Computed values

TiLi2Na2O4 (C2/m); RS-DDH+SOC; calculated smallest direct gap 5.343 eV
SnHgCu2Se2Te2 (Fmm2), +1% uniaxial strain parallel to [010]; HSE06 hybrid DFT (remark: doubtful); calculated smallest direct gap 0.248 eV